DFT results

1. Cu2GaAlO4 [#58]: PBEsol static εr 9.9
2. Ni2PAs [#187]: PBEsol formation energy from the elements -0.39 eV/atom
3. vacancy-ordered double perovskite Rb2WCl6 [Fm-3m], (111) surface, 5.7 Å film: PBEsol ⟨dNN⟩ 2.582 Å, film thickness t from the outermost nuclear positions 2.726 Å, separation of the closest pair of atoms 2.365 Å
4. B1 SrSe: r2SCAN unit-cell parameter a 6.278 Å; vs lab value: a = 6.23 Å (cF8)
5. LiZnPTe4 [#82]: r2SCAN conduction-band effective mass 0.68 m_0
6. InGaSe2 [#156], 2D sheet, number of layers: 1: LDA (remark: doubtful) electron affinity χ 4.33 eV
7. malayaite (CaSnSiO5), germanium-on-silicon substitution, 1-in-4 replacement: MACE-MPA-0 (machine-learned potential) substitution energy E_sub 3.37 eV
8. Nb4NiSi [#124]: PW91 density of states within about 0.4 eV of the Fermi energy 0.867 states/eV per atom